Within PBEsol on HSE06 geometries, a vacancy of Si next to interstitial F in 4H-SiC (P63mc) (4H polytype, charge -1, spin 1, on the hexagonal site of Si, about Cs symmetry, nucleus: F with 1 C at 1.43 Å, part of the defect, 2.41 Å from the atom with the most spin) (remark: in a test radical the isotropic part was over 25% off the all-electron value) is found to have an isotropic ¹⁹F hyperfine coupling a of -46.2 MHz and an axial ¹⁹F hyperfine coupling b (A∥ = a + 2b) of -37.4 MHz.

Within LAK on r²SCAN geometries, an O atom (bonded to 4 Ga; 2.87 Å from the defect) at an O vacancy (charge 0; the missing O was bonded to 2 Ga; nearest metals Ga at 1.3 Å, Ga at 1.6 Å, Ga at 3.0 Å, Ga at 3.5 Å and Ga at 3.7 Å) in glassy Ga2O3 (remark: such values missed their lab check; a learned potential made the glass; includes a lasting rearrangement of the glass; the sign means little, as η is near 1) is found to have a quadrupole coupling C_Q of ¹⁷O of 1.79 MHz.